Calculated properties

## amorphous SiO2 with 4.1 Si-CH3 per nm², O atom (in a molecule with no bond to the surface; bonded to P) of intact adsorbed BuPO3H2, coverage 0.69 per nm²
HSE06 ΔSCF on r²SCAN+rVV10 geometries results
remark: its lab check passed, but had no case like this; one small patch, and a learned potential made the glass
O 1s XPS peak position on a binding-energy scale zeroed at the adsorbate-free surface's vacuum level and calibrated with one measured line: 535.37 eV
XPS chemical shift of O 1s from the substrate component: -1.91 eV

## hydroxylated monoclinic HfO2(-111), with 2.3 terminal OH and 2.3 bridging OH per nm², surface O atom (bonded to 3 Hf, and to Hf of the adsorbate; 1.3 Å below the adsorbate-free surface's top heavy atom) beside intact adsorbed HfBr4, coverage 0.76 per nm²
r²SCAN ΔSCF on r²SCAN+rVV10 geometries results
remark: its lab check passed, but had no case like this; at best metastable, as a reacted form is lower; a bond of the surface opens
O 1s XPS peak position on a binding-energy scale zeroed at the adsorbate-free surface's vacuum level and calibrated with one measured line: 535.47 eV
XPS chemical shift of O 1s from the substrate component: 0.27 eV
O 1s BE shift from the substrate line (initial-state part only): 0.34 eV
final-state contribution to the O 1s core-level shift relative to the substrate peak: -0.07 eV

## hydroxylated α-Al2O3(0001) slab carrying 15.3 bridging OH groups per square nanometer of surface, surface O atom (bonded to 2 Al, and to Si of the adsorbate; 0.1 Å above the adsorbate-free surface's top heavy atom) beside the adsorbed product of the step O-H* + SiH2I2 → O-SiH2I* + HI, coverage = 0.73/nm2
HSE06 ΔSCF on r²SCAN+rVV10 geometries results
remark: its lab check passed, but had no case like this; the product may have lower forms
O 1s XPS peak position on a binding-energy scale zeroed at the adsorbate-free surface's vacuum level and calibrated with one measured line: 535.24 eV
XPS chemical shift of O 1s from the substrate component: 1.09 eV